Within DFT (r2SCAN), a 2D sheet of MoSnW2S6Se2 (remark: doubtful: it includes the strain energy of another functional's geometry) is found to have an alloy formation energy referenced to the corresponding WMoS3Se and WSnS3Se sheets of 121.7 meV atom⁻¹.